{"compound": "B19 TiAu", "space_group": "Pmma", "system": "+1.5% biaxial strain in the (001) plane", "method": "hybrid DFT (HSE06)", "magnetic moment [μB/atom]": 0.66}
{"compound": "orthorhombic V4Mn5Os", "space_group": "Cmmm, no. 65", "method": "DFT (r2SCAN)", "remark": "doubtful", "formation energy [eV/atom]": -0.19}
{"compound": "tetragonal PtPd2Cd", "space_group": "P4/mmm, no. 123", "method": "hybrid DFT (HSE06)", "density of states within about 0.2 eV of the Fermi level [states/eV per atom]": 0.488, "mean Fermi velocity [10⁵ m/s]": 6.016, "shear modulus (Hill average) [GPa]": 41.53, "Young's modulus (Hill average) [GPa]": 114.9, "elastic constant C11 [GPa]": 203.6, "elastic constant C12 [GPa]": 125.8}
{"compound": "Sr2AsCl", "space_group": "R-3m", "system": "+3% biaxial strain in the (0001) plane", "method": "DFT (r2SCAN)", "energy relative to the unstrained cell [meV/atom]": 11.47, "mean in-plane stress, positive in tension [GPa]": 1.892}
{"compound": "HfTaGa", "space_group": "Ima2", "method": "MACE-MPA-0 (machine-learned potential)", "formation energy [eV/atom]": -0.31}
{"compound": "L12 PtNi3", "space_group": "Pm-3m, no. 221", "system": "+1.5% biaxial strain in the (001) plane, other dimensions held", "method": "DFT (LDA)", "density of states within about 0.2 eV of the Fermi level [states/eV per atom]": 1.728, "mean Fermi velocity [10⁵ m/s]": 2.463, "spin polarisation near the Fermi level [%]": -64.75, "largest spin moment on one atom [μB]": 0.719}
{"compound": "monoclinic NbWS4", "space_group": "P2/m, no. 10", "method": "HISS+SOC", "calculated band gap [eV]": 0.00}
{"compound": "tetragonal Cd5Se4Te", "space_group": "I4/mmm, no. 139", "method": "DFT (r2SCAN)", "volume [Å³/atom]": 24.1}
{"compound": "zinc blende boron monophosphide", "space_group": "F-43m, no. 216", "system": "+1.5% shear strain between [110] and [001]", "method": "GFN1-xTB (tight binding)", "energy relative to the unstrained cell [meV/atom]": 1.330, "shear stress [GPa]": 2.385}
{"compound": "tetragonal CuAl", "space_group": "P42/mmc, no. 131", "measured": "CuAl (body-centered orthorhombic): band gap 0 eV (metallic, no gap)", "method": "TPSS", "calculated band gap [eV]": 0.00}
{"compound": "Ba2MnO2Cl2", "space_group": "I4/mmm", "system": "on the lattice of Sr2MnO2Cl2", "method": "rVV10", "remark": "without LO-TO splitting", "highest zone-center phonon [cm-1]": 469}
{"compound": "trigonal SnPt2S4Se2", "space_group": "P3m1, no. 156", "system": "-1.5% uniaxial strain along [1-100]", "method": "r2SCAN+D3(BJ)", "calculated smallest direct gap [eV]": 1.155}